Computed values

We ran r2SCAN on a Zn atom (bonded to 4 O; 2.82 Å from the defect) at an O vacancy (charge 0; the missing O was bonded to 1 In, 1 Ga and 2 Zn; nearest metals Ga at 1.7 Å, Zn at 1.7 Å, In at 2.6 Å, Zn at 2.8 Å and Ga at 3.7 Å) in a-InGaZnO4 (cooling rate 3 K/ps) (remark: such values missed their lab check; a learned potential made the glass) and found that its nuclear quadrupole coupling constant C_Q of ⁶⁷Zn is 34.2 MHz and its EFG asymmetry parameter η is 0.50.
We ran r2SCAN with semicore states on a Zn atom (bonded to 4 O at 1.94 to 2.10 Å) in amorphous In-Zn oxide (In:Zn = 1:5) (defect-free, quenched sample 2) (remark: such values missed their lab check; a learned potential made the glass; the sign means little, as η is near 1) and found that its nuclear quadrupole coupling constant C_Q of ⁶⁷Zn is 15.2 MHz.
We ran r2SCAN on a Zn atom (bonded to 5 O; 2.40 Å from the defect) at interstitial H (charge +1; as a hydroxyl; nearest metals Zn at 2.4 Å, In at 2.5 Å, In at 2.8 Å, Ga at 2.9 Å and Zn at 2.9 Å) in In-Ga-Zn oxide (amorphous, 1:3:2 metal atomic ratio) (remark: such values missed their lab check; a learned potential made the glass) and found that its nuclear quadrupole coupling constant C_Q of ⁶⁷Zn is -23.2 MHz and its EFG asymmetry parameter η is 0.51.
When a Zn atom (bonded to 4 O; 1.99 Å from the defect) at an O vacancy (charge +2; the missing O was bonded to 1 In and 3 Zn; nearest metals Zn at 2.0 Å, Zn at 2.2 Å, In at 2.4 Å, Zn at 2.7 Å and Zn at 3.3 Å) in amorphous In-Zn oxide (In:Zn = 1:2) is calculated with HSE06 on r2SCAN geometries (remark: such values missed their lab check; a learned potential made the glass; includes a lasting rearrangement of the glass), the nuclear quadrupole coupling constant C_Q of ⁶⁷Zn is 44.6 MHz.
We ran LAK on r2SCAN geometries on a Zn atom (bonded to 4 O; 3.27 Å from the defect) at an O vacancy holding one H (charge +1; as H on metal; the missing O was bonded to 1 In and 2 Ga; nearest metals In at 1.9 Å, Ga at 2.4 Å, Ga at 2.7 Å, Zn at 3.2 Å and Zn at 3.3 Å) in amorphous In-Ga-Zn oxide (In:Ga:Zn = 2:1:1) (remark: such values missed their lab check; a learned potential made the glass) and found that its nuclear quadrupole coupling constant C_Q of ⁶⁷Zn is -32.6 MHz.
When a Zn atom (bonded to 4 O; 3.03 Å from the defect) at an O vacancy holding one H (charge +1; as H on metal; the missing O was bonded to 3 In and 1 Ga; nearest metals In at 1.9 Å, In at 2.5 Å, In at 2.6 Å, Ga at 2.7 Å and Zn at 3.0 Å) in In-Ga-Zn oxide (amorphous, 1:2:1 metal atomic ratio) is calculated with r2SCAN (remark: such values missed their lab check; a learned potential made the glass; includes a lasting rearrangement of the glass), the nuclear quadrupole coupling constant C_Q of ⁶⁷Zn is 14.9 MHz and the EFG asymmetry parameter η is 0.88.
We ran r2SCAN on a Zn atom (with a share of the trapped electrons; neighbours O at 1.88, 1.92, 1.98 and 2.06 Å; nearest metal In at 2.99 Å; 2.23 Å from the defect) at an O vacancy (charge 0; the missing O was bonded to 3 In and 1 Zn; nearest metals In at 1.7 Å, In at 1.9 Å, Zn at 2.2 Å, In at 2.7 Å and In at 3.5 Å) in In-Ga-Zn oxide (amorphous, 5:1:3 metal atomic ratio) (remark: such values missed their lab check; a learned potential made the glass) and found that its nuclear quadrupole coupling constant C_Q of ⁶⁷Zn is 29.5 MHz and its EFG asymmetry parameter η is 0.68.
We ran HSE06 on r2SCAN geometries on a Zn atom (bonded to 3 O and 1 H; to 4 O without the defect; 1.72 Å from the defect) at interstitial H (charge -1; as H on metal; nearest metals Zn at 1.7 Å, Zn at 1.7 Å, Ga at 2.8 Å, Zn at 3.0 Å and In at 3.1 Å) in In-Ga-Zn oxide (amorphous, 5:1:6 metal atomic ratio) (remark: such values missed their lab check; a learned potential made the glass; usually not the lowest form at this charge) and found that its nuclear quadrupole coupling constant C_Q of ⁶⁷Zn is 18.6 MHz.
When a Zn atom (bonded to 4 O at 1.91 to 2.05 Å) (the lower in coupling of 2 such) in amorphous gallium zinc oxide with an atomic Ga:Zn ratio of 1:5 (quenched, defect-free, sample ID 2) is calculated with r2SCAN (remark: such values missed their lab check; a learned potential made the glass), the nuclear quadrupole coupling constant C_Q of ⁶⁷Zn is -18.5 MHz and the EFG asymmetry parameter η is 0.72.
When a Zn atom (bonded to 4 O at 1.94 to 2.05 Å) in In-Ga-Zn oxide (amorphous, 1:1:2 metal atomic ratio) (quenched, defect-free, sample ID 1) is calculated with HSE06 on r2SCAN geometries (remark: such values missed their lab check; a learned potential made the glass), the nuclear quadrupole coupling constant C_Q of ⁶⁷Zn is 18.3 MHz.
We ran LAK on r2SCAN geometries on a Zn atom (bonded to 4 O; 3.96 Å from the defect) at interstitial H (charge -1; as a hydroxyl; nearest metals In at 2.4 Å, Zn at 2.5 Å, Zn at 2.6 Å, Zn at 2.8 Å and Zn at 2.9 Å) in amorphous In-Zn oxide (In:Zn = 1:3) (remark: such values missed their lab check; a learned potential made the glass; it may ionize in a larger cell; metals trap two of the electrons, and in HSE06 such forms are almost never as stable as charge +1; includes a lasting rearrangement of the glass) and found that its nuclear quadrupole coupling constant C_Q of ⁶⁷Zn is -28.0 MHz.
We ran HSE06 on r2SCAN geometries on a Zn atom (neighbours O at 2.07, 2.10, 2.13 and 2.27 Å; H at 1.67 Å; nearest metal In at 2.80 Å; 1.67 Å from the defect) at an O vacancy holding one H (charge -1; as H on metal; the missing O was bonded to 1 In and 3 Zn; nearest metals Ga at 1.5 Å, In at 1.8 Å, Zn at 2.5 Å, Zn at 2.6 Å and Zn at 3.3 Å) in In-Ga-Zn oxide (amorphous, 1:1:4 metal atomic ratio) (remark: such values missed their lab check; a learned potential made the glass; metals trap two of the electrons, and in HSE06 such forms are almost never as stable as charge +1) and found that its nuclear quadrupole coupling constant C_Q of ⁶⁷Zn is -17.7 MHz and its EFG asymmetry parameter η is 0.74.
We ran LAK on r2SCAN geometries on a Zn atom (bonded to 4 O; 2.52 Å from the defect) at interstitial H (charge +1; as a hydroxyl; nearest metals Zn at 2.5 Å, Zn at 2.5 Å, In at 2.8 Å, In at 2.9 Å and In at 3.1 Å) in amorphous indium zinc oxide with an atomic In:Zn ratio of 1:1 (remark: such values missed their lab check; a learned potential made the glass) and found that its nuclear quadrupole coupling constant C_Q of ⁶⁷Zn is 25.9 MHz.
When a Zn atom (bonded to 4 O; 2.71 Å from the defect) at an O vacancy holding one H (charge +1; as H on metal; the missing O was bonded to 2 In and 2 Ga; nearest metals Ga at 1.8 Å, Ga at 2.1 Å, In at 2.5 Å, In at 2.5 Å and Zn at 3.2 Å) in In-Ga-Zn oxide (amorphous, 4:2:3 metal atomic ratio) is calculated with r2SCAN (remark: such values missed their lab check; a learned potential made the glass; the sign means little, as η is near 1), the nuclear quadrupole coupling constant C_Q of ⁶⁷Zn is 21.8 MHz and the EFG asymmetry parameter η is 0.98.
When a Zn atom (bonded to 4 O; 3.99 Å from the defect) at interstitial H (charge -1; as a hydroxyl; nearest metals Zn at 2.5 Å, Ga at 2.5 Å, In at 2.6 Å, Zn at 2.6 Å and Zn at 2.9 Å) in amorphous In-Ga-Zn oxide (In:Ga:Zn = 1:3:6) is calculated with HSE06 on r2SCAN geometries (remark: such values missed their lab check; a learned potential made the glass; metals trap two of the electrons, and in HSE06 such forms are almost never as stable as charge +1; includes a lasting rearrangement of the glass), the nuclear quadrupole coupling constant C_Q of ⁶⁷Zn is -11.6 MHz.
When a Zn atom (bonded to 3 O; to 4 O without the defect; 2.43 Å from the defect) at an O vacancy holding one H (charge -1; as H on metal; the missing O was bonded to 1 In, 1 Ga and 2 Zn; nearest metals Zn at 1.9 Å, Ga at 1.9 Å, Zn at 2.4 Å, In at 3.2 Å and Ga at 3.4 Å) in In-Ga-Zn oxide (amorphous, 3:1:2 metal atomic ratio) is calculated with HSE06 on r2SCAN geometries (remark: such values missed their lab check; a learned potential made the glass; it may ionize in a larger cell; metals trap two of the electrons, and in HSE06 such forms are almost never as stable as charge +1), the nuclear quadrupole coupling constant C_Q of ⁶⁷Zn is 50.6 MHz.